[r²SCAN] Sr5(BO3)3Cl (C2221, no. 20): mean Bader basin volume (Sr) = 16.9 Å³, mean Bader basin volume (B) = 1.7 Å³, mean Bader basin volume (O) = 16.2 Å³, mean Bader basin volume (Cl) = 29.1 Å³
[r2SCAN+rVV10] Y6BiSb5 (C2/m, no. 12): mean Bader basin volume (Y) = 16.9 Å³, mean Bader basin volume (Bi) = 43.5 Å³, mean Bader basin volume (Sb) = 42.5 Å³
[r²SCAN] BiOF (Pbcm, no. 57): mean Bader basin volume (Bi) = 18.1 Å³, mean Bader basin volume (O) = 11.3 Å³, mean Bader basin volume (F) = 14.9 Å³
[r2SCAN+rVV10] C11H22N2S4 (P21, no. 4): mean Bader basin volume (C) = 8.9 Å³, mean Bader basin volume (H) = 6.4 Å³, mean Bader basin volume (N) = 10.6 Å³, mean Bader basin volume (S) = 28.0 Å³
[r²SCAN] FeNiPt (Cm, no. 8): mean Bader basin volume (Fe) = 10.2 Å³, mean Bader basin volume (Ni) = 10.8 Å³, mean Bader basin volume (Pt) = 17.5 Å³
[r²SCAN] Cs2TcF7 (C2/c, no. 15): mean Bader basin volume (Cs) = 34.9 Å³, mean Bader basin volume (Tc) = 8.9 Å³, mean Bader basin volume (F) = 15.0 Å³
[r2SCAN+U] KMgFe(PO4)2 (P21/c, no. 14): mean Bader basin volume (K) = 20.3 Å³, mean Bader basin volume (Mg) = 4.7 Å³, mean Bader basin volume (Fe) = 8.6 Å³, mean Bader basin volume (P) = 2.8 Å³, mean Bader basin volume (O) = 15.9 Å³
[r²SCAN] Na5GeP3 (P21/c, no. 14): mean Bader basin volume (Na) = 10.3 Å³, mean Bader basin volume (Ge) = 17.2 Å³, mean Bader basin volume (P) = 41.3 Å³
[r²SCAN] Nb3V3B4 (Amm2, no. 38): mean Bader basin volume (Nb) = 12.9 Å³, mean Bader basin volume (V) = 10.4 Å³, mean Bader basin volume (B) = 10.7 Å³
[r²SCAN] V2Au3 (P4/nmm): mean Bader basin volume (V) = 11.2 Å³, mean Bader basin volume (Au) = 19.9 Å³
[r²SCAN] YRh4CuSn2 (R-3m, no. 166): mean Bader basin volume (Y) = 13.2 Å³, mean Bader basin volume (Rh) = 18.3 Å³, mean Bader basin volume (Cu) = 11.5 Å³, mean Bader basin volume (Sn) = 16.6 Å³
[r²SCAN] TiFePtZn (F-43m, no. 216): mean Bader basin volume (Ti) = 9.4 Å³, mean Bader basin volume (Fe) = 13.2 Å³, mean Bader basin volume (Pt) = 21.5 Å³, mean Bader basin volume (Zn) = 11.8 Å³
[r2SCAN+rVV10] C21H14ClFO2 (P-1, no. 2): mean Bader basin volume (C) = 10.6 Å³, mean Bader basin volume (H) = 6.3 Å³, mean Bader basin volume (O) = 15.1 Å³, mean Bader basin volume (Cl) = 28.9 Å³, mean Bader basin volume (F) = 16.2 Å³
[r2SCAN+rVV10] NaTbSe2 (R-3m, no. 166): mean Bader basin volume (Na) = 9.5 Å³, mean Bader basin volume (Tb) = 16.8 Å³, mean Bader basin volume (Se) = 37.4 Å³
[r²SCAN] Au5InSb (P4/mmm, no. 123): mean Bader basin volume (Au) = 20.9 Å³, mean Bader basin volume (In) = 15.3 Å³, mean Bader basin volume (Sb) = 22.4 Å³
[r2SCAN+rVV10] Ba4SbAs2 (I-42d, no. 122): mean Bader basin volume (Ba) = 29.5 Å³, mean Bader basin volume (Sb) = 51.0 Å³, mean Bader basin volume (As) = 44.3 Å³
[r2SCAN+rVV10] C4H8BF4LiO (P21/c, no. 14): mean Bader basin volume (Li) = 3.0 Å³, mean Bader basin volume (H) = 6.6 Å³, mean Bader basin volume (B) = 1.0 Å³, mean Bader basin volume (C) = 8.3 Å³, mean Bader basin volume (O) = 13.3 Å³, mean Bader basin volume (F) = 16.1 Å³
[r²SCAN] MgRuIr2Ga4 (R-3m, no. 166): mean Bader basin volume (Mg) = 5.1 Å³, mean Bader basin volume (Ru) = 16.1 Å³, mean Bader basin volume (Ir) = 22.0 Å³, mean Bader basin volume (Ga) = 12.2 Å³
[r²SCAN] Y2Cr4Si3C3 (C2/c, no. 15): mean Bader basin volume (Y) = 13.3 Å³, mean Bader basin volume (Cr) = 9.7 Å³, mean Bader basin volume (Si) = 18.5 Å³, mean Bader basin volume (C) = 11.2 Å³
[r²SCAN] La2Co3Ge (R-3m, no. 166): mean Bader basin volume (La) = 20.6 Å³, mean Bader basin volume (Co) = 16.3 Å³, mean Bader basin volume (Ge) = 21.1 Å³
[r2SCAN+rVV10] Pb3Bi2S6 (C2/m): mean Bader basin volume (Pb) = 24.7 Å³, mean Bader basin volume (Bi) = 22.2 Å³, mean Bader basin volume (S) = 28.3 Å³
[r²SCAN] BaRuZn2Ge (P4/mmm): mean Bader basin volume (Ba) = 27.1 Å³, mean Bader basin volume (Ru) = 21.7 Å³, mean Bader basin volume (Zn) = 20.2 Å³, mean Bader basin volume (Ge) = 24.5 Å³
[r2SCAN+rVV10] ScPSe3 (R-3, no. 148): mean Bader basin volume (Sc) = 11.0 Å³, mean Bader basin volume (P) = 16.4 Å³, mean Bader basin volume (Se) = 30.5 Å³
[r²SCAN] La3Y4 (I4/mmm): mean Bader basin volume (La) = 37.3 Å³, mean Bader basin volume (Y) = 33.6 Å³
[r2SCAN+rVV10] BaAgVTe3 (P21/m, no. 11): mean Bader basin volume (Ag) = 20.3 Å³, mean Bader basin volume (Ba) = 27.7 Å³, mean Bader basin volume (V) = 12.8 Å³, mean Bader basin volume (Te) = 37.6 Å³
[r²SCAN] Ti2Te (C2/m, no. 12): mean Bader basin volume (Ti) = 15.0 Å³, mean Bader basin volume (Te) = 32.0 Å³
[r²SCAN] Y2CoSb (P21/m): mean Bader basin volume (Y) = 17.5 Å³, mean Bader basin volume (Co) = 26.4 Å³, mean Bader basin volume (Sb) = 35.9 Å³
[r²SCAN] Ca5VN5 (Pbcm, no. 57): mean Bader basin volume (Ca) = 13.1 Å³, mean Bader basin volume (V) = 8.2 Å³, mean Bader basin volume (N) = 18.8 Å³
[r²SCAN] HfCoZn2 (Pmmn, no. 59): mean Bader basin volume (Hf) = 13.9 Å³, mean Bader basin volume (Co) = 15.3 Å³, mean Bader basin volume (Zn) = 14.5 Å³
[r²SCAN] Cs4Au2O (C2/m, no. 12): mean Bader basin volume (Cs) = 38.1 Å³, mean Bader basin volume (Au) = 46.6 Å³, mean Bader basin volume (O) = 20.1 Å³
[r2SCAN+U] La2Cu2O5 (C2/m, no. 12): mean Bader basin volume (La) = 17.8 Å³, mean Bader basin volume (Cu) = 12.3 Å³, mean Bader basin volume (O) = 13.3 Å³
[r2SCAN+rVV10] LiCu5Br12 (C2/m, no. 12): mean Bader basin volume (Li) = 3.7 Å³, mean Bader basin volume (Cu) = 12.0 Å³, mean Bader basin volume (Br) = 32.2 Å³